First-principles data

We ran r2SCANh on monoclinic GeHg7S32Zn24 (space group Cm) and found that its net magnetic moment μ is 0.0 μB per atom.